InGaZnO4 in the amorphous state, O atom (bonded to 1 In, 1 Ga and 2 Zn; 3.45 Å from the defect) at an O vacancy holding one H (charge +1; as H on metal; the missing O was bonded to 2 In, 1 Ga and 1 Zn; nearest metals Ga at 1.7 Å, In at 2.4 Å, Zn at 2.6 Å, In at 2.8 Å and Zn at 3.2 Å) by LAK on r2SCAN geometries (remark: such values missed their lab check; a learned potential made the glass; the sign means little, as η is near 1) -> quadrupole coupling C_Q of ¹⁷O 2.90 MHz